Simulation summary

Nb3Mo2CrN6 (space group C2/m) by PBEsol (remark: not the ground state; doubtful) => N–neighbour distance averaged over the 6 closest atoms 2.166 angstrom
In5CP2N2 (space group C2/m) by PBEsol => N–neighbour distance averaged over the 6 closest atoms 2.437 angstrom, P–neighbour distance averaged over the 6 closest atoms 2.629 angstrom
Hf4Zr4CN (space group C2/m) by PBEsol => N–neighbour distance averaged over the 6 closest atoms 2.245 angstrom, C–neighbour distance averaged over the 6 closest atoms 2.249 angstrom
YSc2Hf3N6 (space group C2/m) by r²SCAN => N–neighbour distance averaged over the 6 closest atoms 2.287 angstrom
Ti4AlCNO (space group Imm2) by r²SCAN => N–neighbour distance averaged over the 6 closest atoms 2.077 angstrom
Y8O3N (space group C222) by r²SCAN => N–neighbour distance averaged over the 6 closest atoms 2.403 angstrom